Calculated properties

Mo₃ReS₇Te (Cm, no. 8), +0.75% biaxial strain in the (100) plane
functional: revTPSS
density of states within about 0.4 eV of the Fermi level: 0.236 states/eV per atom